polar orthorhombic ZrO2, silicon-for-zirconium substitution by HSE06 hybrid DFT (remark: the host's gap may be too narrow) => transition level above valence band (0/-2) 4.90 eV, transition level below conduction band (0/-2) 0.63 eV
Al_W in free-standing monolayer 2H-WSe2 by dielectric-dependent range-separated hybrid r²SCAN (remark: such values missed their lab check) => transition level above valence band (+1/0) 0.27 eV, transition level below conduction band (+1/0) 2.30 eV, transition level relative to the vacuum level (+1/0) -5.49 eV, transition level above valence band (0/-1) 1.38 eV, transition level below conduction band (0/-1) 1.20 eV, transition level relative to the vacuum level (0/-1) -4.39 eV